Computed values

Crystal	Symmetry	System	Functional	Remark	Result
triclinic Sc₁₁Nb₃O₂₄	P1, #1	F at the O position (F_O), Wyckoff position 1a at (0.31, 0.76, 0.12), chemical potentials most favourable to the defect	r2SCAN with HSE06 band edges	further charges may be stable	formation energy E_f of the defect with charge +1 for a Fermi level at the top of the valence band -3.25 eV
orthorhombic CsSmSiS₄	P2₁2₁2₁, #19	vacant Cs site (Va_Cs)	r2SCAN+rVV10 with HSE06 band edges	further charges may be stable	E_ZPL (electron capture, initial charge 0) 3.13 eV; reorganisation energy λ for electron capture by a centre of charge 0 1.20 eV; average vibrational quantum for electron capture by a centre of charge 0 27 meV; HR factor S, lower limit (e⁻ capture, charge state 0) 44.0; configuration-coordinate crossing-point barrier for electron capture by the 0 charge state 0.78 eV; PL peak position for radiative electron capture by the 0 charge state 1.94 eV